DFT results

We ran HSE on a vacancy of Ga next to interstitial F in wurtzite GaN (P63mc) (charge +1, spin 3/2, about C3v symmetry, nucleus: Ga with 4 N at 1.94 to 1.95 Å, 3.46 Å from the atom with the most spin, mean of 3 alike) (remark: a state with opposed spins is lower; the ground state is unsure) and found that its ⁶⁹Ga quadrupole coupling constant is 2.66 MHz, its η_EFG is 0.17, its spin-up minus spin-down electron count in the atom's Voronoi cell is -0.001 electrons and its Np↑ − Np↓ in the atom's PAW sphere is -0.001 electrons.
We ran r²SCAN on HSE06 geometries on Cr on Ga's site in β-Ga2O3 (C2/m) (charge 0, spin 3/2, on the Ga site with 6 O at a mean 2.00 Å, about Cs symmetry, nucleus: Ga with 4 O at 1.83 to 1.87 Å, 3.34 Å from the atom with the most spin, mean of 2 alike) and found that its ⁶⁹Ga quadrupole coupling constant is 15.1 MHz and its spin-up minus spin-down electron count in the atom's Voronoi cell is 0.003 electrons.
We ran HSE on Mn on Ga's site in InGaZnO4 (P2/m) (Ga and Zn ordered in rows, charge 0, spin 2, about Cs symmetry, nucleus: Ga with 5 O at 1.87 to 2.18 Å, 3.33 Å from the atom with the most spin, mean of 2 alike) and found that its ⁶⁹Ga quadrupole coupling constant is 12.0 MHz, its η_EFG is 0.52, its spin-up minus spin-down electron count in the atom's Voronoi cell is 0.005 electrons, its s contribution to the site's PAW-sphere spin magnetisation is 0.002 electrons, its Np↑ − Np↓ in the atom's PAW sphere is 0.002 electrons and its Nd↑ − Nd↓ in the atom's PAW sphere is 0.001 electrons.